Simulation summary

Q: What does r²SCAN give for SnInAlSrO6 (R3) ((11-20) in-plane biaxial strain of -1%)?
A: The lowest zone-centre optic mode frequency (negative when imaginary) is 107.5 cm⁻¹, the mean clamped-ion dielectric constant is 3.214 and the long-wavelength refractive index n∞ averaged over polarisation directions is 1.793.